Computed values

* amorphous GeSe2 network, reaction Ge-Se + H2O → Ge-OH + H-Se of one molecule with one Ge-Se bond, on average for 3 bonds taken as representative: rev-vdW-DF2 on r²SCAN+rVV10 geometries (remark: barely checked against measurements; a learned potential made the glass; probably about 0.2 eV too low, to judge by coupled cluster on molecules; at some sites a higher saddle may lie on the way) relative TS energy ΔE_TS (w.r.t. the gas-phase reactant and guest-free glass) 0.92 eV, activation barrier ΔE‡ referenced to the molecule's most stable precursor state at the bond 1.30 eV
* amorphous In2O3 network, reaction In-O + H2 → In-H + H-O of one molecule with one In-O bond, at one 2.05 Å bond selected for low product energy, attacked In coordinated by 5 O, leaving O by 3 In, In–O–In angles of 100° and 141° to the breaking bond: rev-vdW-DF2 on r²SCAN+rVV10 geometries (remark: barely checked against measurements; a learned potential made the glass; probably about 0.2 eV too low, to judge by coupled cluster on molecules; the search is unsure in glasses with a metal; reducing the cations instead may be far more favourable; the attacked bond doesn't fully break) relative TS energy ΔE_TS (w.r.t. the gas-phase reactant and guest-free glass) 0.92 eV, activation barrier ΔE‡ referenced to the molecule's most stable precursor state at the bond 0.10 eV
* hydrogenated amorphous silicon-carbon alloy (a-SiC:H) with 42 at.% H (model composition Si40C44H60), reaction Si-H + H2S → Si-SH + H2 of one molecule with one Si-H bond, minimum from a search over such bonds: PBE0-D3(BJ) on r²SCAN+rVV10 geometries (remark: barely checked against measurements; the glass is a bond-switching model; probably about 0.2 eV too low, to judge by coupled cluster on molecules) relative TS energy ΔE_TS (w.r.t. the gas-phase reactant and guest-free glass) 1.41 eV
* amorphous Hf2Si2O5N2, reaction Hf-N + HCl → Hf-Cl + H-N of one molecule with one Hf-N bond, at one 2.12 Å bond picked for a low transition state, with the attacked Hf bonded to 3 O and 2 N, and the leaving N to 1 Si and 2 Hf at angles of 99° and 135° to the bond: r²SCAN on r²SCAN+rVV10 geometries (remark: barely checked against measurements; a learned potential made the glass; probably about 0.2 eV too low, to judge by coupled cluster on molecules; the search is unsure in glasses with a metal; the attacked bond doesn't fully break) relative TS energy ΔE_TS (w.r.t. the gas-phase reactant and guest-free glass) 1.05 eV, activation barrier ΔE‡ referenced to the molecule's most stable precursor state at the bond 0.43 eV
* F-doped silicon oxide (SiOF) with 7 at.% F (amorphous Si36F8O68 model), reaction Si-O + H2S → Si-SH + H-O of one molecule with one Si-O bond, at one 1.59 Å bond picked as typical, with the attacked Si bonded to 1 F and 3 O, and the leaving O to 2 Si at an angle of 153° to the bond: PBE0-D3(BJ) on r²SCAN+rVV10 geometries (remark: barely checked against measurements; the glass is a bond-switching model; probably about 0.2 eV too low, to judge by coupled cluster on molecules; the attacked bond doesn't fully break) relative TS energy ΔE_TS (w.r.t. the gas-phase reactant and guest-free glass) 2.05 eV, activation barrier ΔE‡ referenced to the molecule's most stable precursor state at the bond 2.32 eV
* amorphous GeSe network, reaction Ge-Se + H2 → Ge-H + H-Se of one molecule with one Ge-Se bond, single representative bond, d(Ge–Se) = 2.4 Å, ∠Ge–Se–Ge = 96°, attacked Ge bonded to 2 Se + 2 Ge, leaving Se to 2 Ge: rev-vdW-DF2 on r²SCAN+rVV10 geometries (remark: barely checked against measurements; a learned potential made the glass; probably about 0.2 eV too low, to judge by coupled cluster on molecules) relative TS energy ΔE_TS (w.r.t. the gas-phase reactant and guest-free glass) 2.00 eV, activation barrier ΔE‡ referenced to the molecule's most stable precursor state at the bond 1.95 eV
* amorphous HfO2 network, reaction Hf-O + H2S → Hf-SH + H-O of one molecule with one Hf-O bond, single site chosen for a low-energy TS and product: bond length 2.08 Å, Hf under attack bound to 6 O, departing O bound to 3 Hf with angles of 106° and 147° to that bond: rev-vdW-DF2 on r²SCAN+rVV10 geometries (remark: barely checked against measurements; a learned potential made the glass; other bonds change too; probably about 0.2 eV too low, to judge by coupled cluster on molecules; the search is unsure in glasses with a metal; the highest of 2 saddles; the attacked bond doesn't fully break; a higher saddle may lie on the way) relative TS energy ΔE_TS (w.r.t. the gas-phase reactant and guest-free glass) 1.80 eV, activation barrier ΔE‡ referenced to the molecule's most stable precursor state at the bond 1.33 eV
* a-SiOCN containing 11 at.% H (Si40O40N18C10H14 cell), reaction Si-C + H2S → Si-SH + H-C of one molecule with one Si-C bond, minimum from a search over such bonds: r²SCAN+rVV10 (remark: barely checked against measurements; the glass is a bond-switching model; probably about 0.2 eV too low, to judge by coupled cluster on molecules; includes a lasting rearrangement of the glass) relative TS energy ΔE_TS (w.r.t. the gas-phase reactant and guest-free glass) 1.19 eV